First-principles data

Within HSE, a vacant oxygen site in hafnon (hafnium orthosilicate) (total magnetic moment 0 μB for q = 0 and 1 μB for q = -1) (remark: one charge is never the lowest (negative U); the carrier changes its orbital on the way; from an extrapolated curve; such barriers missed their lab check, and real ones can be far lower) is found to have a classical electron capture barrier at charge 0 from the configuration coordinate diagram of 0.06 eV. Within RPBE//r2SCAN+rVV10, the reaction Ni* + 2 CH3COOH(g) → Ni vacancy holding 2 H + Ni(CH3COO)2(g) at a top Ni atom (originally bonded to 5 O) on NiO(100) at zero adsorbate coverage (1.38 nm² surface cell) (remark: r2SCAN+rVV10 missed its lab check on which materials etch; a structure isn't fully relaxed; another spin state is close in energy) is found to have an overall ΔE per removed atom of 0.29 eV. cyclo[C(CH2CH3)(SiCl)CHCHCHCH] adsorbed on Ni/Si-terminated NiSi(010) (axes b < a < c) was studied in optB88-vdW//rev-vdW-DF2 (remark: the same calculation in rev-vdW-DF2 missed its lab check), where its formation energy referenced to gas-phase CH4, SiH4, HCl and H2 equals 3.89 eV. Within LAK on r2SCAN geometries, a Ga atom (bonded to 4 O at 1.81 to 1.85 Å) in amorphous In-Ga-Zn-O (In:Ga:Zn = 1:1:2) (quenched structure 4, no defects) (remark: such values missed their lab check; a learned potential made the glass) is found to have a ⁷¹Ga quadrupole coupling constant (C_Q) of -13.8 MHz. Within r²SCAN, an O atom (bonded to 2 In, 1 Ga and 1 Zn; 3.22 Å from the defect) at interstitial H (charge +1; as a hydroxyl; nearest metals Zn at 2.3 Å, Zn at 2.4 Å, In at 2.7 Å, In at 2.8 Å and Ga at 2.9 Å) in amorphous In-Ga-Zn-O (In:Ga:Zn = 4:2:3) (remark: such values missed their lab check; a learned potential made the glass; the structure isn't a minimum in HSE06; includes a lasting rearrangement of the glass) is found to have a ¹⁷O quadrupolar coupling constant C_Q of 1.94 MHz and an electric field gradient asymmetry parameter of 0.43. Within harmonic transition-state theory on rev-vdW-DF2, the reaction Rh(cod)(Cp)* → Rh(cod)* + (Cp)* on Rh(111) precovered with 3.8 NH per nm² (1.57 nm² cell, cod: 1,5-cyclooctadiene) (remark: this method missed its lab check on clean surfaces' barriers; only an estimate, as no saddle converged; may be too fast, as any rise to the separated fragments isn't counted) is found to have a log10 of the forward rate constant in s⁻¹ at 200 °C of 4.6, a log10 of the forward rate constant in s⁻¹ at 300 °C of 6.0 and a log10 of the forward rate constant in s⁻¹ at 400 °C of 7.0. Within LAK on r2SCAN geometries, an O atom (bonded to 2 In and 2 Ga; 3.05 Å from the defect) at an O vacancy (charge 0; the missing O was bonded to 3 In; nearest metals In at 1.7 Å, In at 1.9 Å, In at 2.0 Å, Zn at 3.1 Å and Zn at 3.4 Å) in low-density amorphous structure of InGaZnO4 at 4.75 grams per cubic centimetre (remark: such values missed their lab check; a learned potential made the glass; the sign means little, as η is near 1) is found to have a ¹⁷O quadrupolar coupling constant C_Q of 1.84 MHz. the homogeneous gas reaction InCl3 + SiF2 → In(SiClF2)Cl2 (bond insertion) was studied in ωB97X-D3(BJ), where its d(In-Cl) for the reacting bond of reactant 1 equals 2.28 Å, its Mayer bond order of the reacting In-Cl bond in the first reactant equals 1.06 and its net charge on the In atom in reactant 1 by Hirshfeld partitioning equals 0.67 e. a pair of neutral La and Lu atoms in vacuum (head-on approach along the lowest potential curve found, at the stated c.m. energy) was studied in scalar-relativistic CCSD(T) (remark: not checked against measurements), where its distance of closest approach at 1000 eV equals 0.746 Å. a pair of neutral Y and I atoms in vacuum (lowest-energy state found, ratio of the interatomic potential to the unscreened nuclear repulsion) was studied in scalar-relativistic r2SCAN (remark: not checked against measurements), where its screening function χ at an internuclear separation of 0.8 Å equals 0.0166, its screening function χ at an internuclear separation of 0.9 Å equals 0.0119, its screening function χ at an internuclear separation of 1 Å equals 0.00878, its screening function χ at an internuclear separation of 1.1 Å equals 0.00662, its screening function χ at an internuclear separation of 1.2 Å equals 0.00501 and its screening function χ at an internuclear separation of 1.3 Å equals 0.00378. electron-impact ion-pair formation from gas-phase SiCl2(NH3) producing SiCl2⁻ and NH3⁺ was studied in CCSD(T)//ωB97X-D3(BJ) (remark: not checked against measurements), where its thermochemical threshold at 0 K equals 9.81 eV. Within r2SCAN+rVV10, tetragonal (P42/nmc) ZrO2 with Ba on 3.12% of the cation sites and compensating vacancies on 1.56% of the O sites (clamped to the polar phase's (111) plane at -1% biaxial strain, in its own lowest orientation, one quasi-random Zr31BaO63 cell) is found to have a ⟨Z*⟩ of Ba of 2.83 e, a ⟨Z*⟩ of Zr of 5.42 e and a ⟨Z*⟩ of O of -2.71 e.